Calculated properties

the WSF2 + F⁻ channel of DEA to gaseous WSF3 was studied in CCSD(T)//ωB97X-D3(BJ) (remark: not checked against measurements; some of this molecule's thresholds have a large triples correction), where its thermochemical threshold energy at 0 K equals 1.42 eV.
dissociative electron attachment to gas-phase CoI(CO) yielding Co(CO)⁻ + I was studied in CCSD(T)//ωB97X-D3(BJ) (remark: not checked against measurements), where its thermochemical threshold energy at 0 K equals 2.44 eV.
Within B2GP-PLYP-D3(BJ)//ωB97X-D3(BJ), the gas-phase dissociative electron attachment e⁻ + PtBr2(CO) → PtBr2⁻ + CO (remark: not checked against measurements) is found to have a thermochemical threshold energy at 0 K of -1.70 eV.
Within PBE0-D3(BJ)//ωB97X-D3(BJ), the gas-phase dissociative ionization e⁻ + BMe(OEt) → BMe + OEt⁺ (rearranged) + 2 e⁻ (remark: not checked against measurements) is found to have a thermochemical threshold energy at 0 K of 11.18 eV.
the gas-phase ion-pair formation e⁻ + Si(SiMe3)F3 → SiF3⁻ + SiMe3⁺ + e⁻ was studied in B2GP-PLYP-D3(BJ)//ωB97X-D3(BJ) (remark: not checked against measurements), where its thermochemical threshold energy at 0 K equals 7.56 eV.
the formation of the CBr⁺/F⁻ ion pair in electron collisions with free CFBr molecules was studied in CCSD(T)//ωB97X-D3(BJ) (remark: not checked against measurements), where its thermochemical threshold energy at 0 K equals 10.22 eV.
Within r2SCAN-D4//ωB97X-D3(BJ), the gas-phase ion-pair formation e⁻ + SnCl4(SMe2) → SnCl4⁻ + Me2S⁺ + e⁻ (remark: not checked against measurements) is found to have a thermochemical threshold energy at 0 K of 6.35 eV.
the gas-phase dissociative electron attachment e⁻ + AlH2(iPr) → AlH2⁻ + iPr was studied in PBE0-D3(BJ)//ωB97X-D3(BJ) (remark: not checked against measurements), where its thermochemical threshold energy at 0 K equals 1.83 eV.
the gas-phase ion-pair formation e⁻ + Si(OMe)3(StBu) → Si(OMe)3⁺ + StBu⁻ + e⁻ was studied in ωB97M-V//ωB97X-D3(BJ) (remark: not checked against measurements), where its thermochemical threshold energy at 0 K equals 8.06 eV.
Within ωB97M-V//ωB97X-D3(BJ), the gas-phase DI channel e⁻ + SiCl2(NH3) → 2e⁻ + SiCl(NH3)⁺ + Cl (remark: not checked against measurements) is found to have a thermochemical threshold energy at 0 K of 10.57 eV.
the gas-phase dissociative ionization e⁻ + MoCl5(SMe) → MoCl4(SMe)⁺ (rearranged) + Cl + 2 e⁻ was studied in PBE0-D3(BJ)//ωB97X-D3(BJ) (remark: not checked against measurements), where its thermochemical threshold energy at 0 K equals 9.74 eV.
Within r2SCAN-D4//ωB97X-D3(BJ), the gas-phase electron-impact dissociative ionization Ga(OAc)2 + e⁻ → OAc⁺ (rearranged) + Ga(OAc) + 2e⁻ (remark: not checked against measurements) is found to have a thermochemical threshold energy at 0 K of 10.27 eV.
the gas-phase dissociative electron attachment e⁻ + Me2NNH2 → (CH3)2NNH + H⁻ (parent molecule: 1,1-dimethylhydrazine) was studied in B2GP-PLYP-D3(BJ)//ωB97X-D3(BJ) (remark: not checked against measurements), where its thermochemical threshold energy at 0 K equals 2.79 eV.
Within B2GP-PLYP-D3(BJ)//ωB97X-D3(BJ), the gas-phase dissociative electron attachment e⁻ + Hf(CH2SiMe3)Cl3 → Hf(CH2SiMe3)Cl2⁻ + Cl (remark: not checked against measurements) is found to have a thermochemical threshold energy at 0 K of 4.33 eV.
Within ωB97M-V//ωB97X-D3(BJ), the gas-phase ionizing electron–C6F12O collision yielding F + CF3CF2C(O)C(CF3)2⁺ + 2e with the ion in a rearranged structure (parent molecule: perfluoro(2-methyl-3-pentanone)) is found to have a thermochemical threshold energy at 0 K of 12.47 eV.
Within r2SCAN-D4//ωB97X-D3(BJ), the process NbO2(OH)(g) + e⁻ → NbO(OH)(g) + O⁺(g) + 2e⁻ (remark: not checked against measurements) is found to have a thermochemical threshold energy at 0 K of 20.53 eV.
dissociative ionisation of gas-phase C2H4 by electron impact, giving CH2⁺, neutral CH2 and 2 outgoing electrons (parent molecule: ethylene) was studied in PBE0-D3(BJ)//ωB97X-D3(BJ), where its thermochemical threshold energy at 0 K equals 17.70 eV.
dissociative electron attachment to gas-phase NO3 yielding NO2⁻ + O (parent molecule: the neutral radical of the nitrato ligand) was studied in ωB97M-V//ωB97X-D3(BJ) (remark: not checked against measurements), where its thermochemical threshold energy at 0 K equals -0.21 eV.
Within PBE0-D3(BJ)//ωB97X-D3(BJ), the reaction PH2(CF3)(g) + e⁻ → PH2(g) + CF3⁺(g) + 2e⁻ (remark: not checked against measurements) is found to have a thermochemical threshold energy at 0 K of 12.01 eV.
the gas-phase dissociative ionization e⁻ + GeHMe → GeH⁺ + CH3 + 2 e⁻ was studied in CCSD(T)//ωB97X-D3(BJ) (remark: not checked against measurements), where its thermochemical threshold energy at 0 K equals 10.45 eV.
Within CCSD(T)//ωB97X-D3(BJ), dissociative electron attachment to gas-phase MgI(OH) yielding Mg(OH)⁻ + I (remark: not checked against measurements) is found to have a thermochemical threshold energy at 0 K of 2.27 eV.
Within CCSD(T)//ωB97X-D3(BJ), the formation of the CrO2⁺/Cl⁻ ion pair in electron collisions with free CrO2Cl molecules (remark: not checked against measurements; some of this molecule's thresholds have a large triples correction; spin-contaminated) is found to have a thermochemical threshold energy at 0 K of 9.55 eV.
Within ωB97M-V//ωB97X-D3(BJ), the gas-phase dissociative electron attachment e⁻ + SiF3(NMe2) → SiF3 + NMe2⁻ (remark: not checked against measurements) is found to have a thermochemical threshold energy at 0 K of 4.11 eV.
the gas-phase dissociative electron attachment e⁻ + Si(OMe)2(OEt) → Si(OMe)(OEt)⁻ + OCH3 was studied in PBE0-D3(BJ)//ωB97X-D3(BJ) (remark: not checked against measurements), where its thermochemical threshold energy at 0 K equals 2.85 eV.
Within ωB97M-V//ωB97X-D3(BJ), the gas-phase ion-pair formation e⁻ + HfCpMe3 → HfCpMe2⁺ + CH3⁻ + e⁻ (remark: not checked against measurements) is found to have a thermochemical threshold energy at 0 K of 9.30 eV.
Within B2GP-PLYP-D3(BJ)//ωB97X-D3(BJ), the gas-phase dissociative electron attachment e⁻ + As(NMe2)2 → As(NMe2) + NMe2⁻ (remark: not checked against measurements; a ground state's spin is unsure) is found to have a thermochemical threshold energy at 0 K of 1.88 eV.
Within ωB97M-V//ωB97X-D3(BJ), the formation of the MoFCl4⁺/F⁻ ion pair in electron collisions with free MoF2Cl4 molecules (remark: not checked against measurements) is found to have a thermochemical threshold energy at 0 K of 8.85 eV.
the gas-phase dissociative electron attachment e⁻ + InMe2Cl → InMeCl + CH3⁻ was studied in r2SCAN-D4//ωB97X-D3(BJ) (remark: not checked against measurements), where its thermochemical threshold energy at 0 K equals 2.51 eV.
Within B2GP-PLYP-D3(BJ)//ωB97X-D3(BJ), the gas-phase dissociative electron attachment e⁻ + CuMe2 → CuMe + CH3⁻ (remark: not checked against measurements; the double hybrid and the other functionals disagree) is found to have a thermochemical threshold energy at 0 K of 0.46 eV.
Within ωB97M-V//ωB97X-D3(BJ), the gas-phase dissociative electron attachment e⁻ + MoF2Cl2 → MoF2Cl + Cl⁻ (remark: not checked against measurements) is found to have a thermochemical threshold energy at 0 K of -0.32 eV.
Within ωB97M-V//ωB97X-D3(BJ), the gas-phase dissociative ionization e⁻ + ScCl3(SMe2) → ScCl2(SMe2) + Cl⁺ + 2 e⁻ (remark: not checked against measurements) is found to have a thermochemical threshold energy at 0 K of 18.25 eV.
dissociative electron attachment to gas-phase MnF4 yielding MnF3⁻ + F was studied in PBE0-D3(BJ)//ωB97X-D3(BJ) (remark: not checked against measurements), where its thermochemical threshold energy at 0 K equals -1.03 eV.